DFT results

SiO adsorbed on Si-terminated hexagonal MoSi2(10-11); optB88-vdW//rev-vdW-DF2 (remark: the same calculation in rev-vdW-DF2 missed its lab check on binding energies); harmonic ΔG_ads at 200 °C, 10 Pa -1.39 eV; harmonic ΔG_ads at 300 °C, 10 Pa -1.14 eV; harmonic ΔG_ads at 400 °C, 10 Pa -0.89 eV
aqueous cleavage of the Si-N bond of Si(SiH3)(NH2)2-NHSiH3 (a cluster model of silicon-rich nitride) by F⁻, 3 further explicit waters, etchant at 1 mol/L, associative path; LC-ωPBE-D3(BJ)/SMD//B3LYP-D4 (remark: this method missed its lab check); ΔG of the reactant complex vs. separated reactants (25 °C) 28.2 kJ/mol; free energy of the Si–F bond-forming transition state TS1 relative to the isolated reactants at 25 °C 65.9 kJ/mol; free energy of intermediate 1 (adduct) at 25 °C with respect to the separated reactants 46.6 kJ/mol; ΔG(separated reactants → adduct Int2) at 25 °C 68.9 kJ/mol; ΔG(separated reactants → product complex) at 25 °C 23.8 kJ/mol
scission of surface-bound SiCl₂(CH₃)₂ into surface-bound SiCl₂CH₃ and CH₃ on W(110); rev-vdW-DF2 (remark: this method missed its lab check; a lower path, on which other bonds change too, may exist); reaction barrier measured from the adsorbed reactant 0.79 eV; TS energy vs. gas-phase reactant 0.10 eV
gaseous Li(allyl), name: (allyl)lithium; r2SCAN-D4//ωB97X-D3(BJ) (remark: not checked against measurements); vertical ionization potential 6.73 eV; adiabatic IP 6.34 eV
4H-silicon carbide, P_Si-Nᵢ pair, 4H polytype, charge +1, spin 1/2, on the quasi-cubic site of Si, about C1 symmetry, nucleus: Si with 1 N at 1.72 Å and 3 C at 1.84 to 1.91 Å, 2.53 Å from the atom with the most spin, mean of 2 alike; PBEsol on HSE06 geometries; atomic spin population (Voronoi partitioning) 0.026 electrons
the gas-phase dissociative ionization e⁻ + SiF3(OEt) → SiF3 + OEt⁺ (rearranged) + 2 e⁻; B2GP-PLYP-D3(BJ)//ωB97X-D3(BJ) (remark: not checked against measurements); thermochemical reaction threshold ΔE(0 K) 11.67 eV
clean (0001) surface of ruthenium, reaction Hf(OtBu)4 → Hf(OtBu)3* + OtBu* (Hf(OtBu)4 = tetrakis(tert-butoxo)hafnium) at a full inhibitor layer of butanal (bound by butanal → C4H7O* + ½ H2; 3.8 per nm²), less one molecule per cell,, 1.57 nm² cell, gas at 10 Pa; transition-state theory on rev-vdW-DF2//r2SCAN+rVV10 (remark: not checked against measurements; an unconfirmed saddle; the inhibitors move aside, over an unknown barrier; the product can fall back, so it assumes a further step that takes 1 s; with estimated vibrations); log10(net TOF / s⁻¹) at 150 °C, without competing reactions -23.2; log10(net TOF / s⁻¹) at 250 °C, without competing reactions -19.8; log10(net TOF / s⁻¹) at 350 °C, without competing reactions -17.7
(101) surface of α-cristobalite (SiO₂) with 4.9 F nm⁻², recoil ejection of O from the surface, kick 25° from the outward normal at a random open azimuth to the O atom, which has 2 O-Si bonds to the surface and lies 1.42 Å below the highest atom, 1.63 nm² cell at 0 K, one trajectory after a recoil of 14.03 eV; r2SCAN molecular dynamics; kinetic energy of the oxygen atom's motion normal to the surface at 57.24 fs into the trajectory 1.33 eV
Co(CH₂CHCH₂)(CO)₃* + H* → Co(CO)₃* + CH₃CHCH₂* on CoSi(100) (Co/Si termination); harmonic transition-state theory on RPBE//rev-vdW-DF2 (remark: the saddle is only one stage's, and another may be higher; DFT didn't follow the whole path); log10 of the forward rate constant in s⁻¹ at 200 °C, per site at unit coverages 7.0; log10 of the forward rate constant in s⁻¹ at 300 °C, per site at unit coverages 8.2; log10 of the forward rate constant in s⁻¹ at 400 °C, per site at unit coverages 9.1; common logarithm of the rate constant of the back reaction in s⁻¹ per site, at 300 °C and unit coverages -11.5
aqueous half-reaction [SbOF(OH)4]²⁻ + 2 H⁺ + 2 e⁻ ⇌ [SbF(OH)4]²⁻ + H2O; PBE0-D3(BJ)/SMD//B3LYP-D4 with no outer waters (remark: the same calculation in ωB97M-V/SMD missed its lab check; the method's mean absolute error on like measurements is 0.38 V); standard potential E° vs. SHE 0.37 V
one Na interstitial in porous carbon-doped oxide (SiCOH) with a methyl-to-Si ratio of 2/3, charge 0, mean over cells; r2SCAN+rVV10 on r2SCAN geometries (remark: not checked against measurements; the glass is a bond-switching model); energy barrier to migrate 10 Å from the most stable site 0.26 eV
2H-molybdenum disulfide (space group #194), N_S-V_S pair, 2H polytype, at the measured lattice, charge +1, C3v symmetry, local vibrational mode: the 2nd highest of 2; r2SCAN meta-GGA (remark: the structure may be metastable in r2SCAN; may lie within the host's longitudinal optical band); harmonic ¹⁴N → ¹⁵N isotope shift for the defect N atom -6.6 cm-1
disordered RuO2 layer on Ru(0001), with 3.8 OH per nm² (a model of ruthenium's native oxide), reaction SiMe2(NMe2)2 → SiMe2(NMe2)* + NMe2* (SiMe2(NMe2)2 = bis(dimethylamino)dimethylsilane), 1.57 nm² cell, gas at 10 Pa; transition-state theory on optB88-vdW//r2SCAN+rVV10 (remark: r2SCAN+rVV10 missed its lab check on sticking probabilities; includes a change of the surface's moments; includes a rearrangement of the surface; its electronic state is in doubt; one patch of a glass that a learned potential made; with estimated vibrations); log10(net TOF / s⁻¹) at 150 °C, without competing reactions -0.4; log10(net TOF / s⁻¹) at 250 °C, without competing reactions 0.2; log10(net TOF / s⁻¹) at 350 °C, without competing reactions -0.2; log10(net TOF / s⁻¹) at 450 °C, without competing reactions -0.6
gas-phase reaction AlH3(N(CH3)3) → AlH2(N(CH3)3) + H; a collision-limit estimate on CCSD(T)//PBE0-D3(BJ) with Lindemann falloff (remark: not checked against measurements); log10 of an upper bound on the rate constant in s⁻¹ at 300 °C, in 100 Pa of N₂ -16.5
pristine Ge(100) in the p(2×2) asymmetric-dimer structure, etch step COF2(g) → COF (on 1 Ge) + F (on 1 Ge) (COF2 breaking its C-F bond), 1.28 nm² cell; HSE06-D3(BJ)//r2SCAN+rVV10 (remark: its k-points omit Γ, so the gap may be too wide); calculated gap between the highest occupied and lowest unoccupied levels of the thin slab before reaction, including surface states 0.75 eV; position of the slab's highest filled level prior to reaction, with the vacuum level set to zero -5.08 eV; energy of the lowest unoccupied state of the initial slab, referenced to vacuum -4.33 eV; calculated thin-slab bandgap (transition state, surface states included) 1.01 eV; calculated bandgap of the thin slab with surface states in the adsorbed-product configuration 0.93 eV
clean NiSi(010) (Pnma setting, b the shortest axis), surface Si atom (bonded to 4 Ni, and to O of the adsorbate; 0.1 Å above the adsorbate-free surface's top heavy atom; one of 2 alike) beside reacted O2 (split into 2 × O (on Si)), coverage 0.89 per nm²; r2SCAN+rVV10 (remark: the thin slab distorts; the surface is metastable, as it has a lower form; other products may be lower); shortest Si-Ni bond distance 2.28 angstrom; longest Si–Ni bond length 2.38 angstrom; Si–O bond length to the adsorbate 1.70 angstrom
non-crystalline In–Ga–Zn oxide with [In]:[Ga]:[Zn] = 1:1:4, Zn atom (bonded to 4 O; 2.97 Å from the defect) at interstitial H (charge -1; as H on metal; nearest metals Zn at 1.6 Å, Zn at 1.8 Å, In at 2.9 Å, Zn at 3.0 Å and In at 3.3 Å); HSE06 on r2SCAN geometries (remark: such values missed their lab check; a learned potential made the glass; usually not the lowest form at this charge); ⁶⁷Zn quadrupolar coupling constant C_Q 24.3 MHz
atomic H adsorbed on Al-terminated RuAl(100) precovered with 22.3 Ru per nm², 1.07 nm² cell; rev-vdW-DF2 (remark: the surface itself rearranges; the layer rearranges into a lower form than its reference; the layer is metastable); minimum bond length from adsorbed-species hydrogen to surface ruthenium 1.79 angstrom
AlN(0001), with NH2 on three in four of the top Al atoms and NH3 on the rest, after adsorbing 1.0 HF per nm², 1.00 nm² cell; HSE06//r2SCAN+rVV10 (remark: the polar slab has an unscreened field); energy of the highest occupied electronic state in the slab's upper half, with the vacuum level at zero -5.57 eV; LUMO level of the upper half of the slab relative to vacuum -0.75 eV
non-crystalline In–Ga–Zn oxide with [In]:[Ga]:[Zn] = 3:1:2, In atom (bonded to 6 O at 2.18 to 2.35 Å), defect-free, quenched sample 6; r2SCAN with semicore states (remark: such values missed their lab check, which had only other elements; a learned potential made the glass); QCC C_Q for In-115 198 MHz
PdMg₂Sr (space group #63), r2SCAN structure, axes a < c < b; LAK; mean Fermi velocity vF 6.53 ×10⁵ m/s
surface-fluorinated β-Ga₂O₃(010), 11.6 F nm⁻², reaction Ga* + F* + Si(CH3)3(OCH3)(g) → Ga(OCH3)* + SiF(CH3)3(g) at a top Ga atom (originally bonded to 3 F and 2 O), 1.37 nm² cell; HSE06-D3(BJ)//r2SCAN+rVV10 (remark: not checked against measurements; the surface is metastable, as it has a lower form); energy change on ligand uptake -0.72 eV
amorphous-phase InGaZnO₄, O atom (bonded to 2 In and 1 Ga at 1.81 to 2.29 Å), defect-free, quenched sample 3; HSE06 on r2SCAN geometries (remark: such values missed their lab check; a learned potential made the glass); electric quadrupole coupling constant C_Q of the O-17 nucleus 4.48 MHz
gas-phase reaction BH2(OH) → BH(OH) + H; a collision-limit estimate on r2SCAN-D4//PBE0-D3(BJ) (remark: not checked against measurements); common logarithm of an upper bound on the high-pressure-limit rate constant in s⁻¹ at 200 °C -29.0; common logarithm of an upper bound on the high-pressure-limit rate constant in s⁻¹ at 300 °C -21.0; common logarithm of an upper bound on the high-pressure-limit rate constant in s⁻¹ at 400 °C -15.3